Ge–Si bond cleavage in Ge(GeH3)2(OH)-SiH3 (a cluster model of SiGe) by OH⁻ in aqueous solution, 3 further explicit waters, etchant at 1 mol/L, associative path by ωB97M-V/SMD//B3LYP-D4 (remark: this method missed its lab check; ωB97M-V's barriers for Ge and SiGe are far above those from measured etch rates) => Gibbs energy of activation at 25 °C taken as the largest increase from the reactants or any preceding minimum 87.9 kJ mol⁻¹, log10 of the pseudo-first-order Eyring rate constant per bond in s⁻¹ at 25 °C and 1 mol/L etchant -2.6, decimal logarithm of the second-order Eyring rate coefficient per bond in dm³ mol⁻¹ s⁻¹ at 25 °C and infinite dilution -2.6
reaction of the F⁻ anion with Hf(OH)3–OHf(OH)3 (model compound for HfO2) that cleaves the Hf–O linkage in water, 3 further explicit waters, etchant at 1 mol/L, a path on which the metal first binds the new group by LC-ωPBE-D3(BJ)/SMD//B3LYP-D4 (remark: this method missed its lab check; the metal has fewer neighbors than in many solids, so may react far more easily than its film; the metal may hold too few waters; ωB97M-V's barriers on metals are below measured ones; forms with a further bridge, which can be much lower, were left out) => Gibbs energy of activation at 25 °C taken as the largest increase from the reactants or any preceding minimum 52.3 kJ mol⁻¹, log10 of the pseudo-first-order Eyring rate constant per bond in s⁻¹ at 25 °C and 1 mol/L etchant 3.6
aqueous Ga(OH)2(H2O)-OGa(OH)2(H2O) + HF + H3O⁺ reaction (Ga–O cleavage, Ga2O3 cluster model), 3 further explicit waters, etchant at 1 mol/L, its parts already together, a path on which the metal first binds the new group by ωB97M-V/C-PCM//B3LYP-D4 (remark: this method missed its lab check; the metal has fewer neighbors than in many solids, so may react far more easily than its film; the metal may hold too few waters; ωB97M-V's barriers on metals are below measured ones; forms with a further bridge, which can be much lower, were left out) => Gibbs energy of activation at 25 °C taken as the largest increase from the reactants or any preceding minimum 60.8 kJ mol⁻¹, log10 of the pseudo-first-order Eyring rate constant per bond in s⁻¹ at 25 °C and 1 mol/L preassociated etchant 2.1
the aqueous oxidation of the Ge-Si bond of Ge(SiH3)3-SiH3 (a cluster model of SiGe) by H2O2, 3 further explicit waters, etchant at 1 mol/L, an alternative to the lowest path found, multistep oxidation by ωB97M-V/C-PCM//B3LYP-D4 (remark: this method missed its lab check; ωB97M-V's barriers for Ge and SiGe are far above those from measured etch rates) => Gibbs energy of activation at 25 °C taken as the largest increase from the reactants or any preceding minimum 137.3 kJ mol⁻¹
aqueous oxidation of the Si-C bond of Si(OH)3-CH3 (a cluster model of a low-k organosilicate) by HO2⁻, 3 further explicit waters, etchant at 1 mol/L, multistep oxidation by r2SCAN-D4/SMD//B3LYP-D4 (remark: this method missed its lab check) => Gibbs energy of activation at 25 °C taken as the largest increase from the reactants or any preceding minimum 74.9 kJ mol⁻¹, log10 of the pseudo-first-order Eyring rate constant per bond in s⁻¹ at 25 °C and 1 mol/L etchant -0.3
aqueous cleavage of the Ga-O bond of [Ga(OH)3-OSi(OH)3]⁻ (a cluster model of a silicate of Ga) by acid hydrolysis with H3O⁺, 3 further explicit waters, etchant at 1 mol/L, hydrolysis by ωB97M-V/C-PCM//B3LYP-D4 (remark: this method missed its lab check; the metal has fewer neighbors than in many solids, so may react far more easily than its film; the metal may hold too few waters; ωB97M-V's barriers on metals are below measured ones; forms with a further bridge, which can be much lower, were left out) => Gibbs energy of activation at 25 °C taken as the largest increase from the reactants or any preceding minimum 30.4 kJ mol⁻¹, log10 of the pseudo-first-order Eyring rate constant per bond in s⁻¹ at 25 °C and 1 mol/L etchant 7.5
the aqueous oxidation of the Si-H bond of Si(OH)3-H by H2O2, 3 further explicit waters, etchant at 1 mol/L, multistep oxidation by DLPNO-CCSD(T)/CBS//B3LYP-D4 plus ωB97M-V/SMD solvation (remark: this method missed its lab check) => Gibbs energy of activation at 25 °C taken as the largest increase from the reactants or any preceding minimum 126.2 kJ mol⁻¹, log10 of the pseudo-first-order Eyring rate constant per bond in s⁻¹ at 25 °C and 1 mol/L etchant -9.3
H3PO4-mediated Si–N bond scission in the SiCN model cluster Si(OH)3-NHSi(CH3)3 in water, 3 further explicit waters, etchant at 1 mol/L, associative path by ωB97M-V/C-PCM//B3LYP-D4 (remark: this method missed its lab check; ωB97M-V's Si-N barriers are far below those from measured etch rates) => Gibbs energy of activation at 25 °C taken as the largest increase from the reactants or any preceding minimum 19.1 kJ mol⁻¹, log10 of the pseudo-first-order Eyring rate constant per bond in s⁻¹ at 25 °C and 1 mol/L etchant 9.4
the aqueous cleavage of the Si-O bond of Si(OH)3-OSi(OH)3 (a cluster model of SiO2) by HF2⁻, 3 further explicit waters, etchant at 1 mol/L, an alternative to the lowest path found, associative path by DLPNO-CCSD(T)/CBS//B3LYP-D4 plus ωB97M-V/SMD solvation (remark: this method missed its lab check) => Gibbs energy of activation at 25 °C taken as the largest increase from the reactants or any preceding minimum 51.6 kJ mol⁻¹
the aqueous cleavage of the Si-O bond of Si(OSiH3)2F-OSiH3 (a cluster model of SiO2) by F⁻ with NH4⁺, 3 further explicit waters, etchant at 1 mol/L, its parts already together, an alternative to the lowest path found, associative path by PBE0-D3(BJ)/SMD//B3LYP-D4 (remark: this method missed its lab check) => Gibbs energy of activation at 25 °C taken as the largest increase from the reactants or any preceding minimum 75.3 kJ mol⁻¹
reaction of aqueous H2F3⁻ with Si(OSiH3)3-H (a cluster model of the native oxide on silicon) that breaks the Si-H bond, 3 further explicit waters, etchant at 1 mol/L, associative path by ωB97M-V/SMD//B3LYP-D4 (remark: this method missed its lab check; B3LYP-D4 and ωB97M-V disagree, so the saddle may be misplaced) => Gibbs energy of activation at 25 °C taken as the largest increase from the reactants or any preceding minimum 76.6 kJ mol⁻¹, log10 of the pseudo-first-order Eyring rate constant per bond in s⁻¹ at 25 °C and 1 mol/L etchant -0.6, decimal logarithm of the second-order Eyring rate coefficient per bond in dm³ mol⁻¹ s⁻¹ at 25 °C and infinite dilution -0.6
the aqueous cleavage of the Si-F bond of Si(OSiH3)(OH)2-F (a cluster model of fluorinated SiO2) by acid hydrolysis with H3O⁺, 3 further explicit waters, etchant at 1 mol/L, an alternative to the lowest path found, associative path by PBE0-D3(BJ)/SMD//B3LYP-D4 (remark: this method missed its lab check; probably too high, as the hydronium must stay beside the bond) => Gibbs energy of activation at 25 °C taken as the largest increase from the reactants or any preceding minimum 102.4 kJ mol⁻¹
the aqueous cleavage of the Si-N bond of Si(OH)3-NH2 (a cluster model of silicon nitride) by HF2⁻, 3 further explicit waters, etchant at 1 mol/L, associative path by ωB97M-V/C-PCM//B3LYP-D4 (remark: this method missed its lab check; ωB97M-V's Si-N barriers are far below those from measured etch rates) => Gibbs energy of activation at 25 °C taken as the largest increase from the reactants or any preceding minimum 37.9 kJ mol⁻¹, log10 of the pseudo-first-order Eyring rate constant per bond in s⁻¹ at 25 °C and 1 mol/L etchant 6.1
the aqueous cleavage of the Si-N bond of Si(NH2)3-N(CH3)SiH3 (a cluster model of SiCN) by H3PO4, 3 further explicit waters, etchant at 1 mol/L, associative path by ωB97M-V/C-PCM//B3LYP-D4 (remark: this method missed its lab check; probably overstates the barrier, as another protonated group would leave first; ωB97M-V's Si-N barriers are far below those from measured etch rates) => Gibbs energy of activation at 25 °C taken as the largest increase from the reactants or any preceding minimum 61.8 kJ mol⁻¹, log10 of the pseudo-first-order Eyring rate constant per bond in s⁻¹ at 25 °C and 1 mol/L etchant 2.0
aqueous cleavage of the Si-Br bond of Si(SiH3)3-Br (a cluster model of silicon after a halogen's etch) by HO2⁻ (keeping its O-O bond), 3 further explicit waters, etchant at 1 mol/L, an alternative to the lowest path found, associative path by LC-ωPBE-D3(BJ)/SMD//B3LYP-D4 (remark: this method missed its lab check; rough, as a constrained structure stands in for a saddle) => Gibbs energy of activation at 25 °C taken as the largest increase from the reactants or any preceding minimum 35.4 kJ mol⁻¹
oxidation of the Ge–Sn bond in the GeSn cluster model GeH3-SnH3 by H2O2 in aqueous solution, 3 further explicit waters, etchant at 1 mol/L, one-step oxidation by PBE0-D3(BJ)/SMD//B3LYP-D4 (remark: this method missed its lab check) => Gibbs energy of activation at 25 °C taken as the largest increase from the reactants or any preceding minimum 148.1 kJ mol⁻¹, log10 of the pseudo-first-order Eyring rate constant per bond in s⁻¹ at 25 °C and 1 mol/L etchant -13.1
oxidation of the Ge–Si bond in the SiGe cluster model GeF3-SiH3 by H2O2 in aqueous solution, 3 further explicit waters, etchant at 1 mol/L, multistep oxidation by LC-ωPBE-D3(BJ)/SMD//B3LYP-D4 (remark: this method missed its lab check; another path, with a much lower barrier, may be taken instead; ωB97M-V's barriers for Ge and SiGe are far above those from measured etch rates) => Gibbs energy of activation at 25 °C taken as the largest increase from the reactants or any preceding minimum 76.4 kJ mol⁻¹, log10 of the pseudo-first-order Eyring rate constant per bond in s⁻¹ at 25 °C and 1 mol/L etchant -0.6
Si–N bond cleavage in Si(NH2)2F-NHSiH3 (silicon nitride cluster model) via acid hydrolysis with aqueous H3O⁺, no further explicit waters, etchant at 1 mol/L, associative path by DLPNO-CCSD(T)/CBS//B3LYP-D4 plus ωB97M-V/SMD solvation (remark: this method missed its lab check; probably overstates the barrier, as another protonated group would leave first; a lower path may exist; with so few waters the separated reactants lie too high, so the etchant seems too reactive; ωB97M-V's Si-N barriers are far below those from measured etch rates) => Gibbs energy of activation at 25 °C taken as the largest increase from the reactants or any preceding minimum 137.2 kJ mol⁻¹, log10 of the pseudo-first-order Eyring rate constant per bond in s⁻¹ at 25 °C and 1 mol/L etchant -11.2
aqueous-phase oxidation of Si(GeH3)F2-GeH3 (a cluster representing SiGe) at the Si-Ge bond by the HO2⁻ ion, 3 further explicit waters, etchant at 1 mol/L, multistep oxidation by LC-ωPBE-D3(BJ)/SMD//B3LYP-D4 (remark: this method missed its lab check; another path, with a much lower barrier, may be taken instead; ωB97M-V's barriers for Ge and SiGe are far above those from measured etch rates) => Gibbs energy of activation at 25 °C taken as the largest increase from the reactants or any preceding minimum 43.5 kJ mol⁻¹, log10 of the pseudo-first-order Eyring rate constant per bond in s⁻¹ at 25 °C and 1 mol/L etchant 5.2
the aqueous cleavage of the As-O bond of As(OH)2-OAs(OH)2 (a cluster model of the native oxide of a III-V compound of As) by HF, 3 further explicit waters, etchant at 1 mol/L, direct path with no adduct by LC-ωPBE-D3(BJ)/SMD//B3LYP-D4 (remark: this method missed its lab check) => Gibbs energy of activation at 25 °C taken as the largest increase from the reactants or any preceding minimum 74.2 kJ mol⁻¹, log10 of the pseudo-first-order Eyring rate constant per bond in s⁻¹ at 25 °C and 1 mol/L etchant -0.2
the aqueous cleavage of the Ge-H bond of GeH(GeH3)2-H (a cluster model of germanium) by two HF, 3 further explicit waters, etchant at 1 mol/L, its parts already together, direct path with no adduct by r2SCAN-D4/SMD//B3LYP-D4 (remark: this method missed its lab check; ωB97M-V's barriers for Ge and SiGe are far above those from measured etch rates) => Gibbs energy of activation at 25 °C taken as the largest increase from the reactants or any preceding minimum 125.3 kJ mol⁻¹, log10 of the pseudo-first-order Eyring rate constant per bond in s⁻¹ at 25 °C and 1 mol/L preassociated etchant -9.2
cleavage of the Ge–H bond in the Ge(SiH3)(OH)2–H cluster model of SiGe by OH⁻ in aqueous solution, 3 further explicit waters, etchant at 1 mol/L, associative path by ωB97M-V/SMD//B3LYP-D4 (remark: this method missed its lab check; ωB97M-V's barriers for Ge and SiGe are far above those from measured etch rates) => Gibbs energy of activation at 25 °C taken as the largest increase from the reactants or any preceding minimum 86.9 kJ mol⁻¹, log10 of the pseudo-first-order Eyring rate constant per bond in s⁻¹ at 25 °C and 1 mol/L etchant -2.4, decimal logarithm of the second-order Eyring rate coefficient per bond in dm³ mol⁻¹ s⁻¹ at 25 °C and infinite dilution -2.4
aqueous-phase rupture of the Sn–O linkage by NH3 in a tin-oxo photoresist modeled as the cluster Sn(CH3)(OH)2-OSn(OH)2CH3, 3 further explicit waters, etchant at 1 mol/L, an alternative to the lowest path found, a path on which the metal first binds the new group by ωB97M-V/C-PCM//B3LYP-D4 (remark: this method missed its lab check; the metal has fewer neighbors than in many solids, so may react far more easily than its film; the metal may hold too few waters; ωB97M-V's barriers on metals are below measured ones; forms with a further bridge, which can be much lower, were left out) => Gibbs energy of activation at 25 °C taken as the largest increase from the reactants or any preceding minimum 24.7 kJ mol⁻¹
aqueous cleavage of the Ge-O bond of Ge(OH)3-OH by H2O2 (keeping its O-O bond), 3 further explicit waters, etchant at 1 mol/L, associative path by r2SCAN-D4/SMD//B3LYP-D4 (remark: this method missed its lab check) => Gibbs energy of activation at 25 °C taken as the largest increase from the reactants or any preceding minimum 43.9 kJ mol⁻¹, log10 of the pseudo-first-order Eyring rate constant per bond in s⁻¹ at 25 °C and 1 mol/L etchant 5.1